DFT results

## amorphous SiO2 with 4.1 OH per nm², N atom (in C6H20AlN3; bonded to H, 2 C and Al) of reacted Al(NMe2)3 (turned into C6H20AlN3 (with H2 from the slab, on O)), coverage 0.69 per nm²
r²SCAN on r²SCAN+rVV10 geometries results
remark: one small patch, and a learned potential made the glass; the surface is metastable, as it has a lower form; other products may be lower
ground-state Bader charge of N: -1.29 e
final-state partial charge on N from Bader analysis, including the charge of the core hole: -1.30 e
adsorbate's uptake of Bader electrons in response to core ionisation (overstates the charge transfer): 0.07

## amorphous InGaZnO4, O atom (bonded to 1 In, 1 Ga and 1 Zn; to 1 In, 1 Ga and 2 Zn without the defect; 3.54 Å from the defect) at interstitial H (charge -1; as a hydroxyl; nearest metals Zn at 2.4 Å, Ga at 2.4 Å, Zn at 2.5 Å, In at 2.7 Å and In at 2.8 Å)
r²SCAN results
remark: not checked against measurements; a learned potential made the glass; metals trap two of the electrons, and in HSE06 such forms are almost never as stable as charge +1; without the cell's charged background, about 0.2 eV higher per unit of positive charge; with the core hole its sign may differ
initial-state O 1s core-level binding energy shift relative to the O average in the defect-free film: -0.58 eV
defect-induced initial-state shift in the O 1s binding energy of the same atom: -0.70 eV